Fe<sub>7</sub>Co<sub>4</sub>Ni<sub>3</sub> (#99), applied [110]–[001] shear of +0.75% / EAM (force field) / E(ε) − E(0): 0.238 meV per atom / τ: 0.885 GPa
MnFe3 (Pmm2), -1.6% biaxial strain in the (010) plane / MEAM (force field) / E(ε) − E(0): 5.312 meV per atom / mean biaxial stress (tension positive): -4.642 GPa
α-cristobalite SiO<sub>2</sub> (#92), ε_[110] = +1%, uniaxial / DFT-PBE / E(ε) − E(0): 0.175 meV per atom / applied uniaxial stress (σ > 0 for tension): 0.575 GPa
LiAgF<sub>2</sub> (#166), uniaxially strained by -3% along [1-100], zero transverse strain / RPBE / E(ε) − E(0): 2.453 meV per atom / applied uniaxial stress (σ > 0 for tension): -2.023 GPa
gamma-InSe, ε_[11-20] = -2%, uniaxial / PBE+D3(BJ) / E(ε) − E(0): 2.047 meV per atom / applied uniaxial stress (σ > 0 for tension): -1.129 GPa
ordered Ge<sub>2.5</sub>Si<sub>0.5</sub>N<sub>4</sub> (#6), -1.2% isotropic strain within the (001) plane / DFT-PBEsol / E(ε) − E(0): 3.996 meV per atom / mean biaxial stress (tension positive): -4.481 GPa
LaSc2S4I (P4/mmm), -3% uniaxial strain along [100] / PET-OMAD-S (machine-learned potential) / E(ε) − E(0): 3.077 meV per atom / applied uniaxial stress (σ > 0 for tension): -0.988 GPa
ZnO (#216), -4.5% isotropic strain within the (110) plane / SCAN / E(ε) − E(0): 31.73 meV per atom / mean biaxial stress (tension positive): -8.771 GPa
Ga3PSb2 (Imm2), -3.6% biaxial strain in the (010) plane, other dimensions held / r2SCAN+rVV10 / E(ε) − E(0): 36.16 meV per atom / mean biaxial stress (tension positive): -6.675 GPa
ordered Mg<sub>0.75</sub>Zn<sub>0.25</sub>O (#160), -1% isotropic strain within the (0001) plane / MACE-MPA-0 (machine-learned potential) / E(ε) − E(0): 2.206 meV per atom / mean biaxial stress (tension positive): -3.635 GPa
SrNi<sub>2</sub>Ag<sub>3</sub> (#191), +1% isotropic strain within the (0001) plane / DFT-PBEsol / E(ε) − E(0): 1.725 meV per atom / mean biaxial stress (tension positive): 1.458 GPa
ordered W<sub>0.6</sub>Mo<sub>0.4</sub> (#69), -1% isotropic strain within the (001) plane / EAM (force field) / E(ε) − E(0): 5.315 meV per atom / mean biaxial stress (tension positive): -5.492 GPa
ordered InP<sub>0.75</sub>As<sub>0.25</sub> (#166), -2.4% isotropic strain within the (10-10) plane / GFN1-xTB (tight binding) / E(ε) − E(0): 8.011 meV per atom / mean biaxial stress (tension positive): -2.776 GPa
hexagonal Y<sub>2</sub>O<sub>2</sub>S (#164), +2% isotropic strain within the (11-20) plane / PET-OMat-S (machine-learned potential) / E(ε) − E(0): 8.250 meV per atom / mean biaxial stress (tension positive): 3.921 GPa
InTe (#194), -3.6% isotropic strain within the (0001) plane / r2SCAN+D3(BJ) / E(ε) − E(0): 22.18 meV per atom / mean biaxial stress (tension positive): -2.815 GPa
ordered Mo<sub>0.5</sub>W<sub>0.5</sub>S<sub>2</sub> (#187), (0001) biaxial strain, ε<sub>∥</sub> = +1%, ε<sub>⊥</sub> = 0 / PBE+D3(BJ) / E(ε) − E(0): 3.147 meV per atom / mean biaxial stress (tension positive): 2.843 GPa
Zn2SSe (P3m1), +0.75% biaxial strain in the (0001) plane / MACE-MPA-0 (machine-learned potential) / E(ε) − E(0): 0.991 meV per atom / mean biaxial stress (tension positive): 0.949 GPa
In<sub>4</sub>Ga<sub>4</sub>As<sub>7</sub>Sb (#38), uniaxially strained by -2.4% along [100], zero transverse strain / DFT-PBEsol / E(ε) − E(0): 5.163 meV per atom / applied uniaxial stress (σ > 0 for tension): -2.661 GPa
PtS<sub>2</sub> (#164), -1% isotropic strain within the (0001) plane / GFN1-xTB (tight binding) / E(ε) − E(0): 0.207 meV per atom / mean biaxial stress (tension positive): -0.179 GPa
1T-HfS2 (P-3m1), -1.5% biaxial strain in the (0001) plane / MACE-MPA-0+D3(BJ) (machine-learned potential) / E(ε) − E(0): 5.729 meV per atom / mean biaxial stress (tension positive): -2.912 GPa
ZnSnSb2 (I-42d), -1.2% biaxial strain in the (001) plane / SevenNet-0 (machine-learned potential) / E(ε) − E(0): 0.989 meV per atom / mean biaxial stress (tension positive): -0.406 GPa
ScTaCl<sub>8</sub> (#3), -1% isotropic strain within the (001) plane / PET-OMat-S+D3(BJ) (machine-learned potential) / E(ε) − E(0): 0.619 meV per atom / mean biaxial stress (tension positive): -0.386 GPa
BaSrHf2O6 (P4/mmm, No. 123), (110) biaxial strain, ε_∥ = +1.6%, ε_⊥ = 0 / PET-OMat-S+D3(BJ) (machine-learned potential) / E(ε) − E(0): 7.942 meV per atom / mean biaxial stress (tension positive): 5.978 GPa
LaAlGe (#109), ε_[110] = -0.75%, uniaxial / DFT-PBE / E(ε) − E(0): 0.505 meV per atom / applied uniaxial stress (σ > 0 for tension): -0.961 GPa
MgSc<sub>2</sub>C<sub>2</sub> (#187), (0001) biaxial strain, ε<sub>∥</sub> = +1%, ε<sub>⊥</sub> = 0 / revTPSS / E(ε) − E(0): 1.833 meV per atom / mean biaxial stress (tension positive): 2.373 GPa
MgZn3O4 (I-42m), +3% biaxial strain in the (100) plane, other dimensions held / DFT-PBE / E(ε) − E(0): 17.06 meV per atom / mean biaxial stress (tension positive): 6.993 GPa
C, 2D form, biaxially strained in plane by -1% / LCBOP (force field) / E(ε) − E(0): 6.887 meV per atom / average in-plane stress σ<sub>2D</sub> (+ tensile, − compressive): -4.342 N/m
SrCu2O2 (I41/amd), +0.8% biaxial strain in the (001) plane / rigid-ion Morse (force field) (remark: doubtful: it relaxed to a cell whose proportions differ from the given one's by over 8%) / E(ε) − E(0): 0.507 meV per atom / mean biaxial stress (tension positive): 0.728 GPa
orthorhombic BaTiO<sub>3</sub>, (010) biaxial strain, ε<sub>∥</sub> = +1.5%, ε<sub>⊥</sub> = 0 / DFT-PBEsol / E(ε) − E(0): 5.516 meV per atom / mean biaxial stress (tension positive): 4.838 GPa
ordered Hf<sub>0.25</sub>Zr<sub>0.75</sub>O<sub>2</sub> (#25), -2% isotropic strain within the (100) plane / DFT-PBEsol / E(ε) − E(0): 9.397 meV per atom / mean biaxial stress (tension positive): -6.746 GPa
InAl<sub>2</sub>GaPAs<sub>3</sub> (#6), (001) biaxial strain, ε<sub>∥</sub> = +1.5%, ε<sub>⊥</sub> = 0 / MS2 / E(ε) − E(0): 5.718 meV per atom / mean biaxial stress (tension positive): 2.537 GPa
Cd<sub>4</sub>Ca<sub>4</sub>As<sub>3</sub>PCl<sub>4</sub> (#187), (0001) biaxial strain, ε<sub>∥</sub> = +1%, ε<sub>⊥</sub> = 0 / DFT-PBE / E(ε) − E(0): 1.550 meV per atom / mean biaxial stress (tension positive): 1.012 GPa